Computed values

Rb2Ag2ThS4 (C2/m) by PBEsol => static permittivity 11.6
SrSiO3 (P212121) by PBEsol => elastic Debye temperature 415.4 K